Computed values

formula, space group, functional, remark, mixing energy relative to GaGe2Sb and AlGe2Sb in the I-42d structure [meV per atom]
AlGaGe4Sb2, "I-4, No. 82", DFT-LDA, doubtful: it includes the strain energy of another functional's geometry, 1.053